First-principles data

H impurity at the bcc W Σ7 (321)[1̄11] symmetric tilt GB, one solute per 0.94 nm² of boundary area | PBEsol (remark: only its sign in r2SCAN was checked against measurements) | change in ideal work of separation per segregant atom, Rice-Wang thermodynamic model, segregant at its most favourable site on either fracture surface (negative if embrittling): -0.82 eV
Mn-for-Ru substitution at the Σ7 (321)[1̄11] STGB of CsCl-type RuAl, one solute per 1.00 nm² of boundary area | r²SCAN (remark: not checked against measurements; the host has moments that may be an artifact) | change in ideal work of separation per segregant atom, Rice-Wang thermodynamic model, segregant at its most favourable site on either fracture surface (negative if embrittling): -0.59 eV | work of separation with solute minus that without, per area (solute at the most stable site of either fracture surface): -0.09 J/m^2 | E_seg^FS (substitutional in bulk RuAl → lowest-energy site on either fracture surface, negative = bound): -0.77 eV